Calculations on WTiV₂Si₄ (space group Pmm2, No. 25) with DFT (PBEsol) yield a unit-cell parameter a of 3.022 Å, a cell parameter along the b axis of 7.808 Å, a c lattice constant of 4.625 Å, a mass density of 6.785 g/cm^3, an average nearest-neighbor distance ⟨dNN⟩ of 2.527 Å and a minimum first-shell distance around V of 2.493 Å.
Calculations on In₃NPAs (space group P3m1, No. 156) with DFT (PBEsol) yield a volume of 22.7 A^3/atom.